Simulation summary

crystal; space group; case; method; remark; result
CdTe; F-43m; in shear on (111) along [11-2], other stresses relaxed; r2SCAN; -; "ε⊥ (normal to the slip plane) at shear strain γ = 1.4% 0.0 %; ε⊥ (normal to the slip plane) at shear strain γ = 3.5% 0.0 %; ε⊥ (normal to the slip plane) at shear strain γ = 7% -0.1 %; ε⊥ (normal to the slip plane) at shear strain γ = 10.5% -0.1 %; ε⊥ (normal to the slip plane) at shear strain γ = 14% -0.2 %; ε⊥ (normal to the slip plane) at shear strain γ = 17.5% -0.4 %"
polar orthorhombic HfO2 (space group 29) with cation-site La at 18.8% and compensating O vacancies on 4.69% of the O sublattice; -; cell and ions relaxed to zero stress, single Hf26La6O61 SQS cell; HSE06; the polar phase is strongly distorted; "mean strain-clamped static permittivity, electronic plus ionic 22.7; static dielectric constant along the long a axis at fixed strain 21.9; clamped static relative permittivity along b 22.1; low-frequency dielectric constant along [001], the polar axis, at constant strain 24.2"
a-HfO2 slab with 6.7 surface OH per nm²; -; "reaction O-H* + Hf(MeCp)2Me(OMe) → O-Hf(MeCp)2(OMe)* + CH4 (Hf(MeCp)2Me(OMe) = methoxo(methyl)bis(methylcyclopentadienyl)hafnium) at a full inhibitor layer of acetylacetone (enol) (bound by Hacac + OH* → C5H7O2* + H2O; 3.3 per nm²), less one molecule per cell,, simulation cell cross-section 1.19 nm²"; HSE06-D3(BJ)//r²SCAN+rVV10; "not checked against measurements; one patch of a glass that a learned potential made; the separated products may be too high"; ΔEr for non-interacting reactants going to non-interacting products -1.05 eV
the gas-phase dissociative electron attachment e⁻ + EtCOOH → CH3CH2CO2⁻ + H; -; parent molecule: propionic acid; CCSD(T)//ωB97X-D3(BJ); not checked against measurements; thermochemical reaction threshold ΔE(0 K) 1.39 eV
aqueous cleavage of the Si-O bond of Si(OSi(OH)3)2F-OSi(OH)3 (a cluster model of SiO2) by F⁻; -; associative attack at 1 molar etchant, with 3 more water molecules included explicitly; r²SCAN-D4/SMD//B3LYP-D4; "this method missed its lab check; the change with temperature is unreliable"; log10(k_Eyring/s⁻¹) per bond at 80 °C with 1 mol/L etchant 2.0
periclase (magnesium oxide); -; Y on the Mg site (YMg), charge state +1; r2SCAN; -; diagonal element of the isotropic on-site force-constant matrix of Y 24.1 eV/Å²
a-SiO2 slab with 4.1 surface OH per nm²; -; "reaction O-H* + MoOCl4 → O-MoOCl3* + HCl at a full inhibitor layer of bis(dimethylamino)dimethylsilane (bound by SiMe2(NMe2)2 + H* → SiC4H12N* + C2H7N; 2.1 per nm²), less one molecule per cell,, 1.45 nm² periodic slab, gas held at 10 Pa"; transition-state theory on rev-vdW-DF2//r²SCAN+rVV10; "not checked against measurements; one patch of a glass that a learned potential made; the adsorbed precursor is ionized, so this holds only at about one per cell; the reference layer relaxed to a lower form; the slab has a lower form; with estimated vibrations"; "log10(r_net / s⁻¹) per site at 250 °C, competing reactions neglected -3.1; log10(r_net / s⁻¹) per site at 400 °C, competing reactions neglected -2.4; log10(r_net / s⁻¹) per site at 550 °C, competing reactions neglected -1.9"
otherwise clean Si(001)-2×1, strained by +1.5% in its plane; -; "reaction SiH2* → SiH* + H* (decomposition of an adsorbed fragment; the group's H moves to a surface Si atom that is bonded to its site) bridging neighbouring atoms of two dimers in one row (Si and Si), 2.44 nm² cell"; r²SCAN+rVV10; "a bare dimer is flat rather than buckled in some state; on this stretched face a flat dimer may be lower"; E_ZPE(TS) − E_ZPE(initial state) -0.10 eV
the third transition state in the aqueous cleavage of the Si-O bond of Si(OSiH3)2F-OSiH3 (a cluster model of SiO2) by F⁻ with NH4⁺; -; "3 further explicit waters, etchant at 1 mol/L, its parts already together, associative path; at this point: 3 H transfers"; ωB97M-V/SMD//B3LYP-D4; -; "Wiberg index of the scissile Si–O bond to the leaving group 0.54; charge of the central Si in Knizia's intrinsic atomic orbital scheme 1.86 e; q_IAO(leaving O) -1.03 e"
Y:Hf0.5Zr0.5O2 in the antipolar Pbca phase, 6.25 cation% Y, with compensating V_O on 1.56% of O sites; -; in-plane lattice fixed to the polar phase's (111) plane at +3% biaxial strain, most stable orientation of this phase, one Hf15Zr15Y2O63 special quasirandom structure; r²SCAN+rVV10; -; "mean atomic charge of Y from Bader analysis 2.25 e; mean atomic charge of Hf from Bader analysis 2.73 e; mean atomic charge of Zr from Bader analysis 2.69 e; mean atomic charge of O from Bader analysis -1.36 e"
substitutional Ti_Zr defect at the (010) 180° domain wall of Pca2_1 ZrO2; -; no sign change of the tetragonal X2⁻ mode, polar layers in register, net charge 0, defect at fractional position (0, 0, 0) of the nonpolar parent, wall area 54 Å² per defect; PBEsol on r²SCAN+rVV10 geometries; not checked against measurements; "Eb to the domain wall (positive if attractive) 0.135 eV; absolute value of the defect energy difference between the two domains 0.000 eV"
tetragonal perovskite barium titanate; -; Ru on the Ti site (RuTi); HSE06; the perfect host is probably unstable at 0 K; PL FWHM (300 K, hole capture, initial charge 0) 0.66 eV
amorphous In-Ga-Zn-O (In:Ga:Zn = 1:1:2); -; "Ga atom (bonded to 4 O; 3.82 Å from the defect) at interstitial H (charge +1; as a hydroxyl; nearest metals Zn at 2.6 Å, In at 2.6 Å, In at 2.8 Å, Zn at 2.8 Å and Ga at 3.0 Å)"; r2SCAN; "such values missed their lab check; a learned potential made the glass; the sign means little, as η is near 1"; "nuclear quadrupole coupling constant C_Q of ⁷¹Ga -15.2 MHz; quadrupolar asymmetry parameter ηQ 0.90"
CH3CH2CH2CH* dissociation to CH3CH2CH2C* + H* at the (110) surface of tungsten; -; -; r²SCAN+rVV10//rev-vdW-DF2; not checked against measurements; reaction energy relative to isolated adsorbed species, without coadsorbate interactions -0.97 eV
pristine RuAl(110); -; "surface Ru atom (bonded to 6 Al and 4 Ru, and to F of the adsorbate; level with the adsorbate-free surface's top heavy atom; one of 2 alike) beside reacted SF6 (split into F3S (on Ru), 2 × F (on Al and Ru) and F (on Al)), areal coverage of 1.00 per square nanometer"; RPBE ΔSCF on r²SCAN+rVV10 geometries; "its lab check passed, but had no case like this; its calibration, in a metal, may not carry over; other products may be lower"; binding energy Eb of the ruthenium 3d5/2 level with respect to the Fermi energy after calibration to one experimental line 278.60 eV
bromellite (beryllium oxide); -; C on the Be site (CBe); r2SCAN; -; "dNN(C–O) at q = -3 1.38 Å; off-center distance of the C dopant, charge state -3 1.79 Å; dNN(C–O) at q = -4 1.46 Å; off-center distance of the C dopant, charge state -4 1.75 Å"